DFT results

Pb$_2$Sn$_2$S$_3$Se [P4mm], (110) face, slab thickness = 14.7 Å
functional: DFT-PBEsol
ionization potential: 4.00 eV

Hf3TiS4Se4, Te substituting for S (site 4 of 4) in a sheet, 1 in 12
functional: DFT-r2SCAN
ionization potential: 6.00 eV